Simulation summary

Task: estimate the r2SCAN+rVV10 result for a Mo atom (in C5MoO5; bonded to 5 C, and to 2 Mo of the surface) of the adsorbed product of the step Mo(CO)6 → Mo(CO)5* + CO* on bare Mo(110) slab (coverage 0.89 × 10¹⁴ cm⁻²) (remark: the product may have lower forms).
Answer: d$_{min}$(Mo–C) 2.04 Å, longest Mo-C bond distance 2.23 Å, shortest bond length Mo-Mo (to the surface) 2.63 Å, longest bond length Mo-Mo (to the surface) 2.73 Å and height z (z = 0 at the top heavy atom of the adsorbate-free surface) 2.1 Å